First-principles data

Crystal & System & Functional & Hole conductivity effective mass (directional harmonic mean) [m₀] & Strain energy per atom [meV/atom] & Applied uniaxial stress (σ > 0 for tension) [GPa] \\
\hline
AlN (aluminium nitride) & +2% [0001] uniaxial strain & PBEsol & 0.727 & 4.073 & 6.263 \\